Computed values

Q: What does a mean-field microkinetic model on optB88-vdW//rev-vdW-DF2 (worse than guessing on published processes) give for thermal ALD of Ir on Ir(100) from Ir(CH2CHCHCH2)Cp, then O3, then H2 (doses: 10 Pa for 2 s then 100 Pa for 10 s then 100 Pa for 10 s, with 5 s purges) (remark: this model missed its lab check; the model has no sink for the precursor's carbon, so any that stays limits growth; etching; that may be false, as this functional puts deposition too far uphill; the outcome rests on a by-product's vapour pressure, which is very unsure; etching may be this functional's error)?
A: The net growth per cycle of iridium at a deposition temperature of 400 °C is -0.38 atoms/nm².